Compound; Space group; Method; Result; expt.
Rh3Ge2; P-3m1; PBEsol; volume per atom 14.8 Å3/atom; -
BaInH₅; No. 33; HSE06; magnetization M 0.00 Bohr magnetons per atom; -
Ir₂WO₆; No. 136; r2SCAN+U with the gap of HSE06, with independent particles; "film extinction coefficient at 365 nm 1.49; film n at 365 nm 1.83"; -
BiTiWO6; F-43m; r2SCAN, for the best-conducting or the mean polarisation; lowest plasmon excitation energy (polarization-averaged or polarized along the best-conducting direction) 1.79 eV; -
chalcopyrite cadmium silicon diarsenide; -; HSEsol; "electronic dielectric constant 10.68; lowest zone-center optical phonon frequency 52 cm^-1; maximum zone-center phonon frequency with LO-TO splitting 417 cm^-1"; electronic permittivity 11.6 (in the basal plane)
MgSnAs₂; No. 115; r2SCAN+rVV10; formation energy per atom -0.38 eV/atom; -
CuGaGe₂Te₆; No. 21; HSE06; "calculated minimum direct energy gap 0.51 eV; theoretical density 5.59 g/cm3; energy relative to competing phases 25 meV/atom"; -
Sr4CrV3O12; Cmmm; r2SCAN+U; "max. atomic moment 2.28 μB; spontaneous magnetization 0.00 T; energy of the lowest non-ferromagnetic order relative to the ferromagnetic state -32 meV per magnetic atom"; -